Calculated properties

compound; case; functional; remark; mass-weighted structural difference ΔQ = (Σ mi ΔR_i²)^½ between charge states -1 and -2 [amu^½ Å]; ΔR_max between charge states -1 and -2 [Å]
baddeleyite-type HfO2; H_i-Al_Hf pair, net magnetization 1 μB (q = -1), 0 μB (q = -2), metastable geometry for q = -1; hybrid DFT (HSE06); "one charge is never the lowest (negative U); it has rearranged away from the named sites"; 3.67; 0.68